{"compound": "amorphous Al2O3 bearing 7.2 OH groups per square nanometer", "system": "surface Al atom (bonded to 5 O, and to O of the adsorbate; 2.0 Å below the adsorbate-free surface's top heavy atom) beside intact adsorbed MeOH, coverage 0.90 × 10¹⁴ cm⁻²", "method": "PBEsol ΔSCF on r2SCAN+rVV10 geometries", "remark": "one small patch, and a learned potential made the glass; the surface is metastable, as it has a lower form", "Al 2p3/2 relative binding energy (substrate line set to zero) [eV]": 0.72}
{"compound": "reduced-density amorphous InGaZnO4 (ρ = 5.24 g cm⁻³)", "system": "Zn atom (bonded to 4 O; 2.98 Å from the defect) at an O vacancy (charge 0; the missing O was bonded to 1 In, 1 Ga and 1 Zn; nearest metals Ga at 1.4 Å, Zn at 1.8 Å, In at 2.2 Å, Zn at 3.0 Å and In at 3.5 Å)", "method": "r2SCAN", "remark": "not checked against measurements; a learned potential made the glass; with the core hole its sign may differ", "Zn 1s XPS binding energy shift (initial-state approximation) referenced to the mean of all Zn sites in the defect-free film [eV]": 0.29, "defect-induced initial-state shift in the Zn 1s binding energy of the same atom [eV]": -0.11}
{"compound": "gaseous BH2(SiH3)", "system": "name: (silyl)borane", "method": "ωB97X-D3(BJ)", "charge on the B atom from Hirshfeld population analysis (HPA) [e]": 0.09, "stockholder (Hirshfeld) charge on each H atom attached solely to the central B [e]": -0.05, "q_Hirshfeld(SiH3) [e]": 0.01}
{"compound": "an O vacancy in amorphous In-Zn oxide (In:Zn = 1:2)", "system": "26 sampled sites that can trap electrons, Fermi level at the conduction band minimum", "method": "DD-PBE0", "remark": "a learned potential made the glass; not checked against measurements", "proportion of sites with a stable charge of 0 [%]": 62, "proportion of sites with a stable charge of +2 [%]": 38}
{"compound": "Ni3Si", "space_group": "Pm-3m", "system": "F trapped at a vacancy of Si, F next to 12 Ni", "method": "r2SCAN", "remark": "not checked against measurements; it has a very soft mode at the vacancy, so its vibrations are rough", "vacancy trapping energy of interstitial fluorine with zero-point correction (positive when trapping is favorable) [eV]": 3.00}
{"compound": "Ni(C10H12N2O8)(H2O)²⁻ (aq)", "system": "octahedral, triplet, ligand bound by 2 amine N and 3 carboxyl O; ligand, in any protonation state: ethylenediaminetetraacetate", "method": "ωB97M-V/SMD//B3LYP-D4 with 12 explicit outer waters", "remark": "a species may have a lower form", "total IAO charge of the explicit outer hydration shell [e]": -0.61}
{"compound": "cubic calcium difluoride (CaF2)", "space_group": "#225", "system": "substitutional B impurity at the F site", "method": "r2SCAN", "remark": "the spin is unsure; a lower state may be missing", "unpaired-spin count for q = +4": 0.0}
{"compound": "quartz (silicon(IV) oxide)", "space_group": "#154", "system": "S–F complex (S(O)–F(i)), defect charge of +1", "method": "r2SCAN", "Q_Si (Bader, single atom at r = 2.3 Å from the defect centre) [e]": 3.13, "Q_Si (Bader, single atom at r = 2.4 Å from the defect centre) [e]": 3.13, "Q_O (Bader, single atom at r = 2.6 Å from the defect centre) [e]": -1.59, "3-atom average of the O net atomic charge (Bader) at 2.7 Å from the defect center [e]": -1.60, "2-atom average of the Si net atomic charge (Bader) at 3.0 Å from the defect center [e]": 3.23, "2-atom average of the O net atomic charge (Bader) at 3.1 Å from the defect center [e]": -1.60}